Simulation summary

r2SCAN gives MnFe6Ga6 in Immm a theoretical Eg of 0.00 eV.